{"compound": "tetragonal Sc2BiGaO", "space_group": "P4/mmm, No. 123", "method": "MACE-MPA-0 (machine-learned potential)", "remark": "doubtful: the cell and its end members may not have kept one structure", "energy of mixing from Sc3GaO and Bi3GaO in the Pm-3m structure [meV/atom]": 67.66}